Calculated properties

TiNb$_5$W$_2$Al$_4$ (I4mm), under +2.4% shear between [110] and [001] / DFT-r2SCAN / softest optical mode frequency at q = 0 (negative if unstable) 44.58 cm-1